| formula | symmetry | system | method | remark | local spin population from Voronoi analysis [electrons] |
|---|---|---|---|---|---|
| 4H-CSi | P6₃mc | complex of fluorine replacing carbon and gallium replacing silicon (F(C)–Ga(Si)), 4H polytype, charge +1, spin 1/2, on the hexagonal site of Si and the quasi-cubic site of C, about C1 symmetry, nucleus: Si with 4 C at 1.88 to 1.89 Å, 2.91 Å from the atom with the most spin | PBEsol on HSE06 geometries | this charge is never the stable one | 0.021 |